A substitutional rhenium impurity at the aluminum site in AlAs was studied in r2SCAN (remark: the spin is unsure), where its Re local moment for q = -1 (PAW sphere) equals 0.50 μ_B.

Within r2SCAN, a substitutional rhenium impurity at the zirconium site in ordered Hf0.5Zr0.5O2 (P21) (ordered alloy) (remark: the spin is unsure) is found to have a Re local moment for q = -2 (PAW sphere) of 0.93 μ_B.